Calculations on the reaction P=O + NH3 → P(NH2)-OH of one molecule with one P=O bond in BPSG with an atomic ratio B:P:Si = 3:2:14 (modeled as Si28B6P4O75) (attack on P at one representative 1.45 Å double bond whose O is attached to 1 P, with P–O distances of 1.45, 1.56, 1.56 and 1.58 Å around the attacked atom) with r2SCAN+rVV10 (remark: the glass is a bond-switching model; other bonds change too) yield a zero-point correction to the energy of the molecule beside the bond before it reacts (relative to the free gas and the empty glass) of 0.19 eV.
With B2GP-PLYP-D3(BJ)//ωB97X-D3(BJ), we obtain for the gas-phase ion-pair formation e⁻ + TiCl2(NEt2) → TiCl(NEt2)⁺ + Cl⁻ + e⁻ (remark: not checked against measurements) a thermochemical threshold energy at 0 K of 7.55 eV.
Calculations on the gas-phase reaction of Hf(N(CH3)2)4 with SiH4 to form Hf(N(CH3)2)3(SiH3) and HN(CH3)2 with ωB97M-V//ωB97X-D3(BJ) (remark: not checked against measurements) yield an activation enthalpy at 298 K (from separated reactants, singlet path) of 110.2 kJ/mol.
Calculations on an In atom (bonded to 5 O; 3.75 Å from the defect) at an O vacancy holding one H (charge -1; as H on metal; the missing O was bonded to 3 In; nearest metals In at 1.4 Å, In at 2.1 Å, In at 2.3 Å, Zn at 2.9 Å and Zn at 3.3 Å) in amorphous phase of In-Ga-Zn-O with 4:2:3 cation stoichiometry with HSE06 on r2SCAN geometries (remark: such values missed their lab check, which had only other elements; a learned potential made the glass; it may ionize in a larger cell; metals trap two of the electrons, and in HSE06 such forms are almost never as stable as charge +1) yield a quadrupole coupling C_Q of ¹¹⁵In of -227 MHz.
With r²SCAN, we obtain for the P-S complex formed by replacing two Cu atoms with one P and one S in Cu (space group #225) (108-site supercell, 3.14 Å apart, on lattice sites 2.53 Å apart, sharing no host neighbours) a change in the relaxation volume on pairing of 1.5 Å³, a largest displacement of a host atom of 0.12 Å, a Bader charge of P of -0.56 e, a shortest P-Cu distance of 2.34 Å, a displacement of P off the lattice site of 0.24 Å and a Bader charge of S of -0.75 e.
With r2SCAN+rVV10, we obtain for the reaction RuO4 → RuO3* + O* at a full inhibitor layer of 1,2,4-triazole (bound by triazole → C2H3N3*; 3.8 per nm²) on bare Ru(0001) (1.57 nm² cell) (remark: not checked against measurements) a reaction energy (from the separated reactants to the adsorbed products) of -2.61 eV.
Calculations on Si dangling bond with two Si and one O back bonds near the interface of Si(001) with an Al2O3/SiO2 stack (0.6 Å beneath the top (001) surface of Si in contact with SiO2, interface 1) with HISS (remark: one site in one model; the same calculation in HSE06 failed its lab check) yield a transition level above valence band of Si (+1/0) of 0.32 eV.
With r²SCAN, we obtain for an O interstitial (O_{i}) in Rh2Si (space group #62) a relaxation volume (192-site supercell) of 11.2 Å³, a distance from the defect atom to the nearest Si atom of 1.67 Å and a Bader charge of the O defect atom of -1.30 e.